Computed values

Compound & Method & Remark & Adatom–substrate atom exchange barrier [eV] \\
\hline
individual Os atom on the (110) surface of Cu & PBEsol & the same calculation in r2SCAN+rVV10 missed its lab check on barriers; the adatom is metastable, as it's lower once it enters or rearranges the surface & 0.244 \\
single Ru adatom on the W(110) surface alloy with 25 at.% Co in the outermost layer & RPBE & not checked against measurements; the added element's arrangement is assumed & 1.493 \\